Calculated properties

C2I6Se (P21/m), under an applied pressure of 3 GPa by r2SCAN+D3(BJ) => density 5.067 g/cm³, mean distance to the nearest neighbour 2.125 Å, mean distance from the I site to its first shell of neighbours 2.422 Å